Formula	Space group	Case	Method	Result
SrPtBi	F4̄3m, #216	-	r2SCAN meta-GGA	enthalpy of formation -0.72 eV/atom
LiSc3S4	R-3m	-	r2SCAN+rVV10	theoretical electronic band gap 0.00 eV
SrNbO3	Pnma	-	r2SCAN meta-GGA	spectral width of the transparent region above the lowest plasmon frequency 2.72 eV; spectral width of the hyperbolic region 0.00 eV; C*ab 87; CIELAB L* 62; color coordinate a* 50; CIE b* 72
SbTe₃	R3̄m, #166	element: Te	r2SCAN meta-GGA	mean screening shift of the Te 3d5/2 core level 0.19 eV